DFT results

| compound | system | functional | energy relative to the unstrained cell [meV/atom] | mean in-plane stress, positive in tension [GPa] |
|---|---|---|---|---|
| half-Heusler PdYSb | under biaxial strain of -2.4% in the (001) plane | SevenNet-l3i5 (machine-learned potential) | 11.20 | -3.158 |